Calculated properties

ullmannite-type PdSbSe, neutral Pd-on-Se antisite defect (PdSe), 24 atoms per supercell; PBEsol; density of states within about 0.4 eV of the Fermi level 0.427 states/eV per atom
hexagonal Mo3Mg2O8 (space group P6_3mc); WC (remark: doubtful: the average over energy may be far from the value at the Fermi level itself, and can even change the other way); density of states within about 0.4 eV of the Fermi level 0.073 states/eV per atom
PdSi (space group P213), Sn substituting for Si, 1 in 16; revTPSS; density of states within about 0.4 eV of the Fermi level 0.378 states/eV per atom
Sr3Ir2O7 (space group Ccce); r2SCAN (remark: doubtful); density of states within about 0.4 eV of the Fermi level 0.509 states/eV per atom
orthorhombic ordered W0.75Mo0.25Si2 (space group Pmmm), neutral W vacancy (VW) (site 2 of 2), 24 atoms per supercell; PBE; density of states within about 0.4 eV of the Fermi level 0.159 states/eV per atom
L10 PtPd, neutral Pd vacancy (VPd), 32 atoms per supercell; PBEsol; density of states within about 0.4 eV of the Fermi level 1.467 states/eV per atom
Ni (space group Fm-3m), Zn substituting for Ni, 1 in 27; PBEsol; density of states within about 0.4 eV of the Fermi level 1.458 states/eV per atom; spin polarisation near the Fermi level -63.93 %; largest spin moment on one atom 0.689 μB
Mo3CrCN3 (space group P3m1), O substituting for C, 1 in 4; r2SCAN; density of states within about 0.4 eV of the Fermi level 0.461 states/eV per atom
tetragonal Co2CeSi2 (space group I4/mmm), Y replacing Ce (YCe), 1 in every 5 substituted; r2SCAN; density of states within about 0.4 eV of the Fermi level 0.939 states/eV per atom
trigonal Cu5Co9 (space group P3m1), Fe replacing Co (FeCo) (site 9 of 9), doped with 11.1% iron; rev-vdW-DF2; density of states within about 0.4 eV of the Fermi level 0.885 states/eV per atom; spin polarisation near the Fermi level -49.05 %; net spin moment of the cell 14.56 μB; largest spin moment on one atom 2.190 μB
cubic CdO (space group Fm-3m); PBEsol; density of states within about 0.4 eV of the Fermi level 0.303 states/eV per atom; shear modulus (Hill average) 48.70 GPa; Young's modulus (Hill average) 131.5 GPa; elastic constant C11 213.9 GPa; elastic constant C12 112.0 GPa; elastic constant C44 47.27 GPa
SnZnSeTe (space group R3m); r2SCAN; density of states within about 0.4 eV of the Fermi level 0.173 states/eV per atom
TiNbC2 (space group R-3m), neutral C vacancy, 28-atom cell; PBE; density of states within about 0.4 eV of the Fermi level 0.289 states/eV per atom
WMo3C4 (space group P-6m2), O substituting for C (next to 6 Mo), 1 in 12; PBEsol; density of states within about 0.4 eV of the Fermi level 0.169 states/eV per atom
Zr4CN3 (space group R-3m), Nb substituting for Zr (next to 3 C and 3 N), 1 in 16; r2SCAN+rVV10; density of states within about 0.4 eV of the Fermi level 0.277 states/eV per atom
AgIn5S8 (space group F-43m); LDA; density of states within about 0.4 eV of the Fermi level 0.037 states/eV per atom